[r²SCAN+rVV10] aminated m-HfO2(001) surface with bridging NH2 and bridging OH coverages of 3.8 and 3.8 nm⁻², respectively, F atom (bonded to 2 Hf of the surface) of reacted NF3 (split into F2N (on N) and F (on Hf)), at a coverage of 0.95/nm² (remark: the surface is metastable, as it has a lower form; other products may be lower): shortest adsorbate–surface F–Hf distance = 2.10 Å, longest F–Hf bond length to the surface = 2.17 Å, vertical offset Δz from the highest non-H atom of the pre-adsorption surface = -0.2 Å